Simulation summary

DFT-PBEsol gives MgCrO4 (space group I4_1/amd, No. 141) a hole eff. mass (directional harmonic avg.) of 3.576 m0.
DFT (r2SCAN) predicts that HgGa2Se2 (space group R-3m) has a hole eff. mass (directional harmonic avg.) of 0.397 m0, a shear modulus (VRH average) of 11.13 GPa, a VRH-averaged elastic modulus E of 28.19 GPa and a Poisson's ratio (Voigt–Reuss–Hill average) of 0.266.
DFT (r2SCAN) predicts that Sr4S3O (space group C2/m, No. 12) has a hole eff. mass (directional harmonic avg.) of 0.571 m0.
PBEsol+D3(BJ) predicts that CaBeAsH (space group P3m1, No. 156) has a hole eff. mass (directional harmonic avg.) of 0.325 m0.
DFT (r2SCAN) predicts that NaCuS (space group P63/mmc) has a hole eff. mass (directional harmonic avg.) of 0.299 m0.
DFT-PBEsol gives LiAgB2O4 (space group I-4, No. 82) (remark: doubtful) a hole eff. mass (directional harmonic avg.) of 2.198 m0.
DFT (r2SCAN) gives NaRbTe (space group P-62m, No. 189) a hole eff. mass (directional harmonic avg.) of 1.023 m0.
r2SCAN+D3(BJ) predicts that Mg2ZnCdS4 (space group I-4) has a hole eff. mass (directional harmonic avg.) of 0.577 m0.
DFT-PBEsol predicts that ZnInGaS4 (space group I-4) has a hole eff. mass (directional harmonic avg.) of 0.414 m0, a shear modulus (VRH average) of 25.19 GPa, a VRH-averaged elastic modulus E of 63.23 GPa, an elastic modulus C11 of 64.39 GPa and an elastic modulus C12 of 38.55 GPa.
DFT (LDA) predicts that defect chalcopyrite ZnAl2Te4 (at the lattice parameters of CdAl2Te4) has a hole eff. mass (directional harmonic avg.) of 0.294 m0.
DFT (r2SCAN) predicts that Hf2ZrSe5S (space group Cm, No. 8) has a hole eff. mass (directional harmonic avg.) of 0.663 m0, a Γ-point frequency of the computational cell's topmost phonon branch of 332.1 cm⁻¹ and a ΔH_mix relative to Hf2ZrS6 (Cm) and Hf2ZrSe6 (Cm) of 1.093 meV atom⁻¹.
r2SCAN+D3(BJ)-ATM gives BaSnSb2O8 (space group P-3m1, No. 164) (remark: doubtful) a hole eff. mass (directional harmonic avg.) of 2.115 m0.
vdW-DF-C09 gives RbTlTe (space group R3m, No. 160) a hole eff. mass (directional harmonic avg.) of 0.688 m0.
mBEEF gives CaMg5Sb4 (space group P-3m1, No. 164) a hole eff. mass (directional harmonic avg.) of 0.246 m0.
LAK gives Al4AsSb3 (space group P3m1, No. 156) a hole eff. mass (directional harmonic avg.) of 0.260 m0.
DFT (r2SCAN) predicts that Ag2HgCl3I (space group P1) has a hole eff. mass (directional harmonic avg.) of 1.114 m0.